Crystal & System & Functional & Remark & Result \\
\hline
gaseous CF2BrCF2Br & name: 1,2-dibromotetrafluoroethane & ωB97M-V//ωB97X-D3(BJ) & - & ionisation energy (vertical) 11.35 eV; adiabatic ionization energy 10.54 eV \\
an adatom of F on free-standing monolayer PdS2 (pentagonal) & - & hybrid DFT (HSE06) & - & ground-state charge for electron chemical potential at midgap 0.00 e; maximum stable defect charge q$_{max}$ 1 e; lowest stable charge state -1 e \\
F at an interstitial site in low-density amorphous InGaZnO$_{4}$, ρ = 5.53 g cm⁻³ & Fermi level at the conduction band edge, relative to ½F$_{2}$ & DFT (r2SCAN) & a learned potential made the glass; not checked against measurements & std. dev. of formation energy over sites, q = -1 0.25 eV \\
amorphous SiO$_{2}$ with 4.1 OH/nm² & reaction O-[C4H12NSi]* + RuCp2 → O-Ru(C5H5)* + [C4H12NSi]C5H5 (RuCp2 = bis(cyclopentadienyl)ruthenium) at a full inhibitor layer of bis(dimethylamino)dimethylsilane (bound by SiMe2(NMe2)2 + H* → SiC4H12N* + C2H7N; 2.1 per nm²), less one molecule per cell,, surface cell area 1.45 nm², p = 10 Pa & transition-state theory on r²SCAN+rVV10 & not checked against measurements; a higher saddle may lie on the way; from a constrained structure, not a true saddle; one patch of a glass that a learned potential made; the reference layer relaxed to a lower form; the slab has a lower form; with estimated vibrations & log₁₀ of the net reaction rate per surface site (s⁻¹) at 150 °C, side reactions ignored -36.9; log₁₀ of the net reaction rate per surface site (s⁻¹) at 250 °C, side reactions ignored -30.0; log₁₀ of the net reaction rate per surface site (s⁻¹) at 350 °C, side reactions ignored -25.3 \\
oxygen interstitial near the heterointerface of an amorphous HfO$_{2}$ film on amorphous In$_{3}$GaZn$_{2}$O$_{8}$ & 0.9 Å into the amorphous HfO2 from interface 1, bonded to 2 Hf + 1 O at charge +1, bonded to 1 Hf + 1 In + 1 Zn at charge -2 & TASK & one site in one model; the same calculation in HSE06 missed its lab check & effective Hubbard correlation energy U of the defect at charge 0 0.44 eV; effective Hubbard correlation energy U of the defect at charge -1 -0.33 eV \\
amorphous HfO2 with 6.7 OH per nm² & MoCl5 adsorbed on a full inhibitor layer of bis(dimethylamino)dimethylsilane (bound by SiMe2(NMe2)2 + H* → SiC4H12N* + C2H7N; 1.7 per nm²), 1.19 nm² cell & transition-state theory on r²SCAN+rVV10 & not checked against measurements; one patch of a glass that a learned potential made; with estimated vibrations & activation energy of non-dissociative desorption at 400 °C (Arrhenius) 0.64 eV; log10 of the desorption prefactor of the molecularly adsorbed species in s⁻¹ at 400 °C 16.5; log10 of the molecular desorption rate constant in s⁻¹ at 250 °C 10.3; log10 of the molecular desorption rate constant in s⁻¹ at 400 °C 11.7; log10 of the molecular desorption rate constant in s⁻¹ at 550 °C 12.6 \\
gas-phase dissociation dmap⁻ → (CH3)2NCH2C(O)CH3 + H⁻ & parent molecule: 1-dimethylamino-2-propoxyl radical & ωB97M-V//ωB97X-D3(BJ) & not checked against measurements & ΔE$_{diss}$(0 K) 1.64 eV \\
gas-phase ion-pair formation e⁻ + TeH(iPr) → TeH⁻ + iPr⁺ + e⁻ & - & ωB97M-V//ωB97X-D3(BJ) & not checked against measurements & thermodynamic threshold (T = 0 K) 7.28 eV \\